Calculated properties

Calculations on a film of P6_3/mmc Ti2InN(0001) on F-43m BAs(110) with r2SCAN+rVV10 (remark: this method failed a lab check: work of separation) yield an interfacial work of separation of 3.56 J m-2.

With a dielectric-dependent hybrid + spin-orbit coupling, we obtain for β-Al0.25Ga1.75O3/β-Ga2O3 on β-Al0.25Ga1.75O3(001) a conduction band step from β-Al0.25Ga1.75O3 to β-Ga2O3 of -0.181 eV, a calculated band gap of β-Al0.25Ga1.75O3 of 5.297 eV and a calculated band gap of β-Ga2O3 of 5.102 eV.

Calculations on a film of Tl3Al on a-ZrO2 with r2SCAN with HSE06 band edges (remark: a learned potential made the glass; doubtful) yield a Schottky barrier height for holes of 4.187 eV.

With r2SCAN+rVV10, we obtain for a film of Pnma GeS(100) on Fm-3m Li2O(111) an interfacial work of separation of 0.40 J m-2, a closest atomic contact across the interface of 2.70 Å and an interface dipole potential of 0.57 eV.

With HSE06, we obtain for N_P at the In0.5Al0.5P/In0.5Ga0.5P(001) interface (impurity sheet density 1.55×10¹⁴ cm⁻²) an interfacial segregation energy relative to bulk In0.5Ga0.5P of -0.60 eV, an interfacial segregation energy relative to bulk In0.5Al0.5P of 0.00 eV, an impurity transfer energy from bulk In0.5Ga0.5P to bulk In0.5Al0.5P of -0.60 eV and a change in band lineup (In0.5Al0.5P minus In0.5Ga0.5P) of 0.00 eV.

Calculations on monolayer PdSe2 on Ti2CCl2 with r2SCAN+rVV10 yield a work of adhesion W_adh for rigid separation of 0.233 J m-2, a vertical distance between the monolayer and the surface of 3.256 Å, a work function Φ of the contact of 4.632 eV and a sheet-induced vacuum level shift of 0.103 eV.

With r2SCAN with HSE06 band edges, we obtain for a film of Ti3Be on a-Al2O3 (remark: a learned potential made the glass; doubtful) a Schottky barrier height for holes of 4.51 eV.

Calculations on B substituting for Si at the Ag(111)/Si(111) interface (impurity sheet density 1.95×10¹⁴ cm⁻²) with r2SCAN (remark: a nearly equal site gives another shift; an idealized interface; this method failed its lab check) yield an electron Schottky barrier height of 0.56 eV and a Schottky barrier height for holes of 0.22 eV.

Calculations on P6/mmm TaB2(0001) on I4mm Pb2ZrTiO6(100) [perovskite (110)] with r2SCAN+rVV10 with HSE06 band edges (remark: this method failed a lab check: a barrier's change between two metals on one substrate) yield a Schottky barrier height for holes of 2.47 eV.

With r2SCAN+rVV10, we obtain for a film of Fd-3m Si(110) on P3_121 BeF2(10-11) a closest atomic contact across the interface of 1.75 Å.

With r2SCAN+rVV10, we obtain for a film of Amm2 BaTiO3(100) on P6_3/mmc TlInS2(0001) an interfacial work of separation of 0.29 J m-2, a closest atomic contact across the interface of 2.95 Å and an interface dipole potential of 0.15 eV.

With r2SCAN+rVV10 with HSE06 band edges, we obtain for P6_3/mmc Zn(0001)/P4_2/mnm NiF2(110) (remark: this method failed a lab check: a barrier's change between two metals on one substrate) a Schottky barrier height for electrons of 2.05 eV and a Schottky barrier height for holes of 3.94 eV.

With r2SCAN, we obtain for NbB2 on O-terminated diamond(001) an interface energy per unit area of -3.05 J m-2.

With HSE06, we obtain for S-for-N substitution at the TiN(111)/GaN(10-10) interface (impurity sheet density 3.03×10¹⁴ cm⁻²) (remark: the contact is strongly strained; a lone dopant may differ; an idealized interface; the same calculation in r2SCAN failed its lab check on Si and Ge) an energy difference ΔE (N site in the bulk-like region of GaN minus main interfacial site) of 2.50 eV, an energy relative to the main interface site (N site, third atomic layer of GaN) of 0.87 eV, an energy of the N-site substitutional defect in the first atomic layer on the GaN side, relative to the primary interface site of 0.00 eV and an energy difference ΔE (N site in the bulk-like region of TiN minus main interfacial site) of 1.75 eV.

Calculations on a F-43m GaSb(110)/F-43m CuI(110) stack with HSE06 (remark: not checked against measurements) yield a valence band step from CuI to GaSb of 0.82 eV and a conduction band step from CuI to GaSb of -1.08 eV.

Calculations on a Cmc2_1 Sr2Nb2O7(010)/F-43m ZnSe(110) stack with r2SCAN+rVV10 with HSE06 band edges yield a valence band step from ZnSe to Sr2Nb2O7 of -2.95 eV and a conduction band step from ZnSe to Sr2Nb2O7 of -1.24 eV.

Calculations on Pm-3m ThTe(100)/I-4 ZnGa2Se4(100) with r2SCAN+rVV10 with HSE06 band edges (remark: this method failed a lab check: a barrier's change between two metals on one substrate) yield a Schottky barrier height for electrons of 0.78 eV and a Schottky barrier height for holes of 1.65 eV.

With r2SCAN+rVV10, we obtain for a film of P6_3/mmc AuSn(10-11) on P-4m2 Ga2AsP(100) [zincblende (110)] a closest atomic contact across the interface of 2.39 Å and an interface dipole potential of -0.28 eV.

Calculations on a film of Hf3Cu on a-ZrO2 with r2SCAN with HSE06 band edges (remark: a learned potential made the glass; doubtful) yield a Schottky barrier height for holes of 4.233 eV.

With r2SCAN+rVV10 with HSE06 band edges, we obtain for an Imma MgB7(001)/Pbcm CaNb2O4(010) stack a valence band step from CaNb2O4 to MgB7 of -0.79 eV and a conduction band step from CaNb2O4 to MgB7 of -0.73 eV.

Calculations on Pm-3m LuPd(110)/Fddd SrN6(011) with r2SCAN+rVV10 with HSE06 band edges (remark: this method failed a lab check: a barrier's change between two metals on one substrate) yield a Schottky barrier height for electrons of 1.53 eV and a Schottky barrier height for holes of 3.39 eV.

With r2SCAN, we obtain for the Mn impurity in W at T = 400 K a ΔG_seg at grain boundaries of -0.735 eV, a minimum segregation energy of -1.089 eV and a volume increase per atom of solute in solid solution of -2.238 Å^3.

Calculations on a film of Pm-3m PrCd(111) on P6_3/mmc Tc(0001) with r2SCAN+rVV10 yield an interfacial work of separation of 2.73 J m-2, a closest atomic contact across the interface of 2.78 Å and a work function difference (PrCd minus Tc) of -1.08 eV.

Calculations on a-P0.6Sc0.4O2.1 in contact with GaN with r2SCAN with hybrid band edges (remark: a learned potential made the glass; this method failed a lab check: barrier for electrons) yield an electron barrier height of 4.053 eV.

With r2SCAN+rVV10, we obtain for PbF2(111) with a Ni(111) overlayer (remark: this method failed a lab check: a work of adhesion's change between two substrates) an interfacial work of separation of 0.84 J m-2, a work of adhesion (lesser of the work of separation and twice the metal surface energy) of 0.84 J m-2 and a contact angle of 131 deg.

Calculations on Cmcm CaTi2O4(001)/Pca2_1 HfO2(110) with r2SCAN+rVV10 with HSE06 band edges (remark: this method failed a lab check: a barrier's change between two metals on one substrate) yield a Schottky barrier height for electrons of 1.39 eV and a Schottky barrier height for holes of 4.65 eV.

With r2SCAN, we obtain for In substituting for Ge or Si at the Ge/Si(111) heterointerface (impurity sheet density 1.95×10¹⁴ cm⁻²) a substitutional impurity energy in the second atomic plane of germanium, referenced to the principal interface site of 0.00 eV and an energy change on moving the impurity from the main interface site to a substitutional site in the germanium interior of -0.05 eV.

Calculations on Pnma NiGe(001)/Fm-3m BaSe(100) with r2SCAN+rVV10 with HSE06 band edges (remark: this method failed a lab check: a barrier's change between two metals on one substrate) yield a Schottky barrier height for electrons of 0.71 eV and a Schottky barrier height for holes of 1.95 eV.

With r2SCAN+rVV10 with HSE06 band edges, we obtain for P6_3/mmc Ti3AlC2(0001)/Cc Cu2GeSe3(010) (remark: this method failed a lab check: a barrier's change between two metals on one substrate) a Schottky barrier height for electrons of -0.17 eV and a Schottky barrier height for holes of 0.65 eV.

Calculations on Zr in place of Ni at the interface of NiSi(010) on Si(001) (1.69×10¹⁴ per cm²) with HSE06 (remark: another sort of site lies lower; a nearly equal site gives another shift; this method puts another site lower; a lone dopant may differ; an idealized interface; the same calculation in r2SCAN failed its lab check) yield an electron Schottky barrier height of 0.80 eV and a Schottky barrier height for holes of 0.35 eV.

With r2SCAN+rVV10, we obtain for a film of F-43m InP(100) on C2/m Sb2AsS2(20-1) an interfacial work of separation of 0.67 J m-2, a closest atomic contact across the interface of 2.55 Å and an interface dipole potential of 0.22 eV.

Calculations on ScCu2Ga deposited on AlGaN2(000-1) with r2SCAN with HSE06 band edges (remark: this method failed its lab check) yield a Schottky barrier height for electrons of 1.88 eV and a Schottky barrier height for holes of 2.30 eV.